Simulation summary

* orthorhombic InAuSr in Pnma, structure optimized with r2SCAN, axes chosen so that c > a > b: LAK resistivity–mean free path product for transport along a, constant-λ approximation 38.4 ×10⁻¹⁶ Ω m², ρ₀λ product along b (constant mean free path approximation) 23.5 ×10⁻¹⁶ Ω m², product of bulk resistivity and electron mean free path for current along c, with constant mean free path 24.6 ×10⁻¹⁶ Ω m², product of bulk resistivity and electron mean free path ρ_0λ (constant λ, conductivity averaged over directions) 27.5 ×10⁻¹⁶ Ω m²
* rhombohedral ZrCl in R-3m, r2SCAN-relaxed structure: r²SCAN (remark: without dispersion, so weakly bound layers or chains may lie too far apart; the lattice has imaginary phonons at 295 K in one or more functionals) resistivity–mean free path product for transport along a, constant-λ approximation 71.4 ×10⁻¹⁶ Ω m², product of bulk resistivity and electron mean free path for current along c, with constant mean free path 3730 ×10⁻¹⁶ Ω m², product of bulk resistivity and electron mean free path ρ_0λ (constant λ, conductivity averaged over directions) 106 ×10⁻¹⁶ Ω m²
* monoclinic Ni5Ge3 in C2/c, DFT structure at the r2SCAN level, a axis longest and c shortest: PBEsol product of bulk resistivity and electron mean free path ρ_0λ (constant λ, conductivity averaged over directions) 13.8 ×10⁻¹⁶ Ω m²
* SrNi2P4 in Fddd, r2SCAN structure, axes a < b < c: r²SCAN resistivity–mean free path product for transport along a, constant-λ approximation 28.0 ×10⁻¹⁶ Ω m², ρ₀λ product along b (constant mean free path approximation) 17.9 ×10⁻¹⁶ Ω m², product of bulk resistivity and electron mean free path for current along c, with constant mean free path 32.7 ×10⁻¹⁶ Ω m², product of bulk resistivity and electron mean free path ρ_0λ (constant λ, conductivity averaged over directions) 24.5 ×10⁻¹⁶ Ω m²
* cubic In2IrLi in Fm-3m: r²SCAN (remark: not checked against measurements) resistivity–mean free path product, constant-λ approximation 9.74 ×10⁻¹⁶ Ω m²
* Mg2Cu3Si in P63/mmc, r2SCAN structure: r²SCAN resistivity–mean free path product for transport along a, constant-λ approximation 20.6 ×10⁻¹⁶ Ω m², product of bulk resistivity and electron mean free path for current along c, with constant mean free path 9.28 ×10⁻¹⁶ Ω m², product of bulk resistivity and electron mean free path ρ_0λ (constant λ, conductivity averaged over directions) 14.7 ×10⁻¹⁶ Ω m²
* orthorhombic Sn4Pt in Ccce, r²SCAN meta-GGA geometry, axes labelled b, a, c from longest to shortest: PBEsol resistivity–mean free path product for transport along a, constant-λ approximation 23.0 ×10⁻¹⁶ Ω m², ρ₀λ product along b (constant mean free path approximation) 23.7 ×10⁻¹⁶ Ω m², product of bulk resistivity and electron mean free path for current along c, with constant mean free path 20.7 ×10⁻¹⁶ Ω m², product of bulk resistivity and electron mean free path ρ_0λ (constant λ, conductivity averaged over directions) 22.4 ×10⁻¹⁶ Ω m²
* tetragonal CdRh2La2 in P4/mbm, r2SCAN-relaxed structure: LAK resistivity–mean free path product for transport along a, constant-λ approximation 29.1 ×10⁻¹⁶ Ω m², product of bulk resistivity and electron mean free path for current along c, with constant mean free path 17.2 ×10⁻¹⁶ Ω m², product of bulk resistivity and electron mean free path ρ_0λ (constant λ, conductivity averaged over directions) 23.7 ×10⁻¹⁶ Ω m²
* orthorhombic AuLa in Cmcm, after r2SCAN structural relaxation, unit cell with a < c < b: PBEsol resistivity–mean free path product for transport along a, constant-λ approximation 15.3 ×10⁻¹⁶ Ω m², ρ₀λ product along b (constant mean free path approximation) 16.3 ×10⁻¹⁶ Ω m², product of bulk resistivity and electron mean free path for current along c, with constant mean free path 17.2 ×10⁻¹⁶ Ω m², product of bulk resistivity and electron mean free path ρ_0λ (constant λ, conductivity averaged over directions) 16.2 ×10⁻¹⁶ Ω m²
* C14 HfAl2 in P63/mmc, r2SCAN structure: r²SCAN resistivity–mean free path product for transport along a, constant-λ approximation 39.4 ×10⁻¹⁶ Ω m², product of bulk resistivity and electron mean free path for current along c, with constant mean free path 39.8 ×10⁻¹⁶ Ω m², product of bulk resistivity and electron mean free path ρ_0λ (constant λ, conductivity averaged over directions) 39.5 ×10⁻¹⁶ Ω m²
* beta-MgAgSb in P4/nmm, r2SCAN structure: LAK resistivity–mean free path product for transport along a, constant-λ approximation 56.4 ×10⁻¹⁶ Ω m², product of bulk resistivity and electron mean free path for current along c, with constant mean free path 64.6 ×10⁻¹⁶ Ω m², product of bulk resistivity and electron mean free path ρ_0λ (constant λ, conductivity averaged over directions) 58.9 ×10⁻¹⁶ Ω m²
* tetragonal Rh2CaSi2 in I4/mmm, r2SCAN-relaxed structure: LAK resistivity–mean free path product for transport along a, constant-λ approximation 19.1 ×10⁻¹⁶ Ω m², product of bulk resistivity and electron mean free path for current along c, with constant mean free path 13.1 ×10⁻¹⁶ Ω m², product of bulk resistivity and electron mean free path ρ_0λ (constant λ, conductivity averaged over directions) 16.6 ×10⁻¹⁶ Ω m²
* bcc Tl, r2SCAN-relaxed structure: r²SCAN (remark: the lattice has imaginary phonons at 295 K in one or more functionals) resistivity–mean free path product, constant-λ approximation 9.63 ×10⁻¹⁶ Ω m²
* hexagonal Ni2P in P-62m, r2SCAN-relaxed structure: PBEsol resistivity–mean free path product for transport along a, constant-λ approximation 11.5 ×10⁻¹⁶ Ω m², product of bulk resistivity and electron mean free path for current along c, with constant mean free path 11.3 ×10⁻¹⁶ Ω m², product of bulk resistivity and electron mean free path ρ_0λ (constant λ, conductivity averaged over directions) 11.4 ×10⁻¹⁶ Ω m²
* tetragonal Ni4ScAs2 in P4_2/mnm, r2SCAN-relaxed structure: LAK resistivity–mean free path product for transport along a, constant-λ approximation 23.8 ×10⁻¹⁶ Ω m², product of bulk resistivity and electron mean free path for current along c, with constant mean free path 10.7 ×10⁻¹⁶ Ω m², product of bulk resistivity and electron mean free path ρ_0λ (constant λ, conductivity averaged over directions) 16.9 ×10⁻¹⁶ Ω m²
* hexagonal Zn5La in P6/mmm, r2SCAN-relaxed structure: r²SCAN resistivity–mean free path product for transport along a, constant-λ approximation 19.9 ×10⁻¹⁶ Ω m², product of bulk resistivity and electron mean free path for current along c, with constant mean free path 13.4 ×10⁻¹⁶ Ω m², product of bulk resistivity and electron mean free path ρ_0λ (constant λ, conductivity averaged over directions) 17.1 ×10⁻¹⁶ Ω m²